Formula  Symmetry  Case  Theory  Remark  Highest optical phonon frequency at Γ [cm^-1]
Sc3C2  P-3m1  pressurized to 15 GPa  hybrid DFT (HSE06)  without LO-TO splitting  621